Computed values

| Formula | Symmetry | System | Method | Remark | Maximum zone-center phonon frequency (no LO-TO splitting) [cm⁻¹] |
|---|---|---|---|---|---|
| NbNi8 | I4/mmm | - | MACE-MPA-0 (machine-learned potential) | without LO-TO splitting | 261 |
| Sr-Rh-Sn compound Sr<sub>2</sub>Rh<sub>3</sub>Sn | R-3m, No. 166 | - | DFT-PBEsol | without LO-TO splitting | 237 |
| BeCd<sub>3</sub>S<sub>2</sub>Se<sub>2</sub> | R3m, No. 160 | on the lattice of BeZn3S2Se2 | DFT (r2SCAN) | without LO-TO splitting | 694 |
| D022 VAl3 | I4/mmm | - | DFT (LDA) | without LO-TO splitting | 396 |